Calculated properties

[DFT (PBE)] CaSn3 in Pm-3m: formation energy per atom = -0.4 eV per atom [measured: formation enthalpy = -43 kcal/mol (298 K)]
[r2SCAN+rVV10] Cl4PdTl2 in P4/mmm: net spin moment = 0.0 μ_B/atom
[vdW-DF-cx] ClLuTe(100) surface in C2/m: VBM depth below vacuum = 5.7 eV
[r2SCAN+rVV10] TaTe4Zr in Cm (remark: the magnetic order is undecided): net spin moment = 0.2 μ_B/atom
[DFT (r2SCAN)] TiGeSb in P4/nmm, (113) surface: electron work function = 4.6 eV
[DFT (PBE)] CsGe4Pt4 in I4/m: net spin moment = 0.0 μ_B/atom
[r2SCAN+U] ZnCrO4 (zinc chromate) in I-4: net spin moment = 0.0 μ_B/atom
[our DFT code (PBEsol)] model 023602 of the silicon (001) surface with an extra 1 C, 1 O and 1 H: ΔE vs. initial structure = 0.05 eV
[DFT (r2SCAN)] SrPrAl4 in F-43m: formation energy per atom = -0.4 eV per atom
[DFT (r2SCAN)] MgN2Zr in I41/amd: formation energy per atom = -1.6 eV per atom
[VASP (PBEsol)] germanium containing 10^19 gallium atoms per cm³ and grown at 900 °C (remark: an upper limit): log10 of the number of compensating elementary charges per cm³ = 12
[r2SCAN+rVV10] CaMgO6Sn2 in R3: electron effective mass for density of states calculations = 0.34 m₀, electron effective mass in the lightest direction = 0.32 m₀, heaviest principal electron mass = 0.37 m₀, CB to CB+1 separation ΔE at the CBM k-point = 4.02 eV, hole density-of-states effective mass = 17.73 m₀, smallest principal effective mass of holes = 5.25 m₀
[our DFT code (PBE, five facets)] ZrC (B1) phase at C richness 0.6: proportion of {100} facets = 95.4 %, average work function = 4.10 eV, work function spread = 76 meV, average surface stress = 2.66 N/m
[DFT (r2SCAN)] AlCaCu4 in Cmmm: net spin moment = 0.0 μ_B/atom
[DFT (r2SCAN)] AcPt2Si2 in I4/mmm: net spin moment = 0.0 μ_B/atom
[DFT (PBEsol)] S-phase Al2CuMg: net spin moment = 0.0 μ_B/atom